free-standing (101) slab of tetragonal (P42/nmc) Hf$_{0.5}$Zr$_{0.5}$O$_{2}$ with 6 cation layers, indexed on a 3.6 × 3.6 × 5.2 Å cell, Hf and Zr in alternate planes, bare, doped with 1 Ta for Hf and 1 N for O per 45 Å² cell, dopants in the outermost cation layer | r²SCAN on r²SCAN+rVV10 geometries (remark: not checked against measurements; the doped film is only metastable) | Ta substitution energy, monoclinic TaON in, monoclinic HfO$_{2}$ out: 0.112 eV per Ta | change in E$_{vac}$(dopant side) − E$_{vac}$(far side) due to doping: 0.26 eV
unsupported (-111) nanosheet comprising 6 cationic layers of m-ZrO$_{2}$ (P21/c), bare, doped with 1 Ta for Zr and 1 N for O per 44 Å² cell, dopants in the middle layers | PBEsol on r²SCAN+rVV10 geometries (remark: not checked against measurements) | Ta substitution energy, monoclinic TaON in, monoclinic ZrO$_{2}$ out: 0.503 eV per Ta | abs. change in face-to-face E$_{vac}$ offset (doped vs. undoped): 0.11 eV